1. Sc3TiRh4 [P4/mmm]: r²SCAN mean Bader charge on scandium atoms 1.57 e, mean Bader charge on titanium atoms 1.50 e, mean Bader charge on rhodium atoms -1.55 e
2. rhombohedral RbBe2(BO3)F2 [R-3c]: r²SCAN mean Bader charge on rubidium atoms 0.92 e, mean Bader charge on beryllium atoms 1.77 e, mean Bader charge on boron atoms 2.42 e, mean Bader charge on oxygen atoms -1.69 e, mean Bader charge on fluorine atoms -0.90 e
3. Li2VO(P2O7) [P21/c]: r2SCAN+U mean Bader charge on lithium atoms 0.92 e, mean Bader charge on vanadium atoms 2.21 e, mean Bader charge on phosphorus atoms 3.88 e, mean Bader charge on oxygen atoms -1.48 e
4. trigonal SrGaSn [P3m1]: r²SCAN mean Bader charge on strontium atoms 1.37 e, mean Bader charge on gallium atoms -0.57 e, mean Bader charge on tin atoms -0.80 e
5. trigonal TiV3W2 [P-3m1]: r²SCAN mean Bader charge on titanium atoms 1.29 e, mean Bader charge on vanadium atoms 0.23 e, mean Bader charge on tungsten atoms -1.00 e
6. Fe5Pt4 [I4/mmm]: r²SCAN mean Bader charge on iron atoms 0.61 e, mean Bader charge on platinum atoms -0.77 e
7. trigonal Zr6CO [P-31c]: r²SCAN mean Bader charge on zirconium atoms 0.64 e, mean Bader charge on carbon atoms -2.34 e, mean Bader charge on oxygen atoms -1.52 e
8. orthorhombic Sn3Te2Se [Immm]: r2SCAN+rVV10 mean Bader charge on tin atoms 0.76 e, mean Bader charge on tellurium atoms -0.69 e, mean Bader charge on selenium atoms -0.89 e